DFT results

1. Th at the Σ7 (321)[-111] symmetric tilt grain boundary in fcc Ir, most stable site, one solute atom per 0.83 nm²: r2SCAN smallest Th-Ir spacing around the Th solute 2.65 angstrom, q_Bader of the Th solute 1.80 e, atomic volume of the Th solute (Voronoi) 18.1 Å3